Calculations on glassy Hf25.5Sc4.7Ta3.4O66.4 with r2SCAN+rVV10 (remark: a learned potential made the glass) yield a harmonic phonon specific heat at 500 K of 0.346 J/(g K) and a harmonic phonon specific heat at 600 K of 0.357 J/(g K).
With r2SCAN+rVV10, we obtain for glassy Si19.9Ca7.2Zr6.2B2.9O63.8 (remark: a learned potential made the glass) a harmonic phonon specific heat at 100 K of 0.254 J/(g K), a harmonic phonon specific heat at 150 K of 0.389 J/(g K), a harmonic phonon specific heat at 200 K of 0.497 J/(g K), a harmonic phonon specific heat at 250 K of 0.584 J/(g K), a harmonic phonon specific heat at 300 K of 0.654 J/(g K) and a harmonic phonon specific heat at 400 K of 0.758 J/(g K).
With r2SCAN+rVV10, we obtain for amorphous Zr47Hf29Y19Ti5 oxide (remark: a learned potential made the glass) a harmonic phonon specific heat at 500 K of 0.450 J/(g K) and a harmonic phonon specific heat at 600 K of 0.465 J/(g K).
Calculations on glassy Ta15.7Si8Ti7.1O69.3 with r2SCAN+rVV10 (remark: a learned potential made the glass) yield a harmonic phonon specific heat at 500 K of 0.471 J/(g K) and a harmonic phonon specific heat at 600 K of 0.492 J/(g K).
With r2SCAN+rVV10, we obtain for glassy Hf24.2Al7.6Zr2.8O65.4 (remark: a learned potential made the glass) a harmonic phonon specific heat at 100 K of 0.124 J/(g K), a harmonic phonon specific heat at 150 K of 0.190 J/(g K), a harmonic phonon specific heat at 200 K of 0.243 J/(g K), a harmonic phonon specific heat at 250 K of 0.284 J/(g K), a harmonic phonon specific heat at 300 K of 0.315 J/(g K) and a harmonic phonon specific heat at 400 K of 0.355 J/(g K).
Calculations on glassy germanium-tellurium-selenium (16 at.% Ge, 34 at.% Te and 50 at.% Se) with r2SCAN+rVV10 (remark: a learned potential made the glass) yield a harmonic phonon specific heat at 100 K of 0.196 J/(g K), a harmonic phonon specific heat at 150 K of 0.226 J/(g K), a harmonic phonon specific heat at 200 K of 0.241 J/(g K), a harmonic phonon specific heat at 250 K of 0.248 J/(g K), a harmonic phonon specific heat at 300 K of 0.253 J/(g K) and a harmonic phonon specific heat at 400 K of 0.258 J/(g K).
With r2SCAN+rVV10, we obtain for amorphous Hf50Ba24Si18Zr8 oxynitride with 22% N (remark: a learned potential made the glass) a harmonic phonon specific heat at 500 K of 0.358 J/(g K) and a harmonic phonon specific heat at 600 K of 0.370 J/(g K).
Calculations on glassy Ta11Ti2.2Te18.3O68.5 with r2SCAN+rVV10 (remark: a learned potential made the glass) yield a harmonic phonon specific heat at 500 K of 0.402 J/(g K) and a harmonic phonon specific heat at 600 K of 0.416 J/(g K).